According to DFT-r2SCAN, calcite-type ScBO3 (R-3c) has a r2SCAN high-frequency relative permittivity of 3.63.

At the DFT-r2SCAN level, Ga$_{2}$AlTe$_{3}$ (C2/m) shows a r2SCAN high-frequency relative permittivity of 7.81.

At the DFT-r2SCAN level, Lu$_{3}$TaO$_{7}$ (C222$_{1}$) shows a r2SCAN high-frequency relative permittivity of 4.28.

At the DFT-r2SCAN level, CaGa2Te4 (Cccm) shows a r2SCAN high-frequency relative permittivity of 8.70.

At the DFT-r2SCAN level, tetragonal TlInTe2 (I4/mcm) shows a r2SCAN high-frequency relative permittivity of 10.58.

At the DFT-r2SCAN level, spinel MgIn2O4 (Fd-3m) shows a r2SCAN high-frequency relative permittivity of 3.67.

At the DFT-r2SCAN level, YAgTe2 (P-421m) shows a r2SCAN high-frequency relative permittivity of 9.74.

According to DFT-r2SCAN, Ag2TeO3 (P21/c) has a r2SCAN high-frequency relative permittivity of 5.28.

According to DFT-r2SCAN, Pb2CdTeO6 (C2/c) has a r2SCAN high-frequency relative permittivity of 5.22.

According to DFT-r2SCAN, ordered Mg$_{0.2}$Zn$_{0.8}$Te (P3m1) has a r2SCAN high-frequency relative permittivity of 7.08.

According to DFT-r2SCAN, CuInSnSe$_{4}$ (I-4) has a r2SCAN high-frequency relative permittivity of 9.21.

At the DFT-r2SCAN level, CdAlSbS (Pmn2$_{1}$) shows a r2SCAN high-frequency relative permittivity of 7.75.

At the DFT-r2SCAN level, BaZnTe2O7 (Ama2, #40) shows a r2SCAN high-frequency relative permittivity of 3.98.

According to DFT-r2SCAN, HfSiO$_{4}$ (hafnium silicate) (I4$_{1}$/amd) has a r2SCAN high-frequency relative permittivity of 3.71. When HfSiO4 (phase not stated) is measured, the electronic permittivity is 3.8.

At the DFT-r2SCAN level, ZnCrO4 (Cmcm) shows a r2SCAN high-frequency relative permittivity of 4.42.

At the DFT-r2SCAN level, MgZrO$_{3}$ (magnesium zirconate) (R-3) shows a r2SCAN high-frequency relative permittivity of 3.86.

At the DFT-r2SCAN level, BaWN$_{3}$ (P2$_{1}$/c) shows a r2SCAN high-frequency relative permittivity of 7.25.

At the DFT-r2SCAN level, LuCu3S3 (R-3) shows a r2SCAN high-frequency relative permittivity of 8.67.

According to DFT-r2SCAN, CdZn$_{2}$S$_{3}$ (Cmc2$_{1}$) has a r2SCAN high-frequency relative permittivity of 5.41.

At the DFT-r2SCAN level, SnSeS (P2$_{1}$/c) shows a r2SCAN high-frequency relative permittivity of 5.84.

At the DFT-r2SCAN level, α-niobium dioxide shows a r2SCAN high-frequency relative permittivity of 9.69. Experimentally, it has an electronic permittivity of 7.2 (low-temperature phase (distorted rutile), in the basal plane, 298 K, IR reflectance oscillator fit).

At the DFT-r2SCAN level, NaGeTaO$_{5}$ (C2/c) shows a r2SCAN high-frequency relative permittivity of 3.73.

At the DFT-r2SCAN level, polar orthorhombic hafnium oxide (Pca2$_{1}$) shows a r2SCAN high-frequency relative permittivity of 4.70. Measurements on HfO2 (phase not stated) find an electronic permittivity of 4 (from refractive index squared).

At the DFT-r2SCAN level, Ta2AsS10 (P21212) shows a r2SCAN high-frequency relative permittivity of 5.41.

According to DFT-r2SCAN, ordered Ga$_{0.5}$Al$_{0.5}$Sb (P-4m2) has a r2SCAN high-frequency relative permittivity of 12.38.

According to DFT-r2SCAN, AgTa$_{3}$O$_{8}$ (P2$_{1}$/c) has a r2SCAN high-frequency relative permittivity of 5.15.

At the DFT-r2SCAN level, BaLaCuTe3 (Cmcm) shows a r2SCAN high-frequency relative permittivity of 7.62.

At the DFT-r2SCAN level, AgMg$_{2}$InSe$_{4}$ (Cm) shows a r2SCAN high-frequency relative permittivity of 5.92.

At the DFT-r2SCAN level, Hg$_{2}$CdZnS$_{4}$ (I-42m) shows a r2SCAN high-frequency relative permittivity of 7.19.

At the DFT-r2SCAN level, Na$_{2}$Sn$_{4}$O$_{9}$ (P-3c1) shows a r2SCAN high-frequency relative permittivity of 3.83.

At the DFT-r2SCAN level, OsAl$_{3}$ (P4$_{2}$/mnm) shows a r2SCAN high-frequency relative permittivity of 14.55.

At the DFT-r2SCAN level, ordered BeSe$_{0.75}$S$_{0.25}$ (P-4m2) shows a r2SCAN high-frequency relative permittivity of 5.43.